ordered Mg₂Sn₀.₅Si₀.₅O₄ in P2/m, neutral Mg vacancy (5-fold site), 28-atom supercell / PBE / largest local spin magnetic moment μ_spin 0.410 μB
ZrMoS4 in P-6m2, As substituting for S (next to 3 Zr), 25% As / r²SCAN+rVV10 / density of states N(E) averaged over approximately EF ± 0.4 eV 0.255 states/eV per atom